Compound	Case	Theory	Remark	¹⁷O QCC (C_Q) [MHz]
a-InGaZnO₄ cooled at a rate of 270 × 10¹² K/s	O atom (bonded to 1 In and 2 Ga; 3.42 Å from the defect) at interstitial H (charge -1; as a hydroxyl; nearest metals Zn at 2.6 Å, Zn at 2.7 Å, Zn at 2.8 Å, In at 2.9 Å and In at 3.3 Å)	HSE06 on r²SCAN geometries	such values missed their lab check; a learned potential made the glass; metals trap two of the electrons, and in HSE06 such forms are almost never as stable as charge +1; includes a lasting rearrangement of the glass	5.87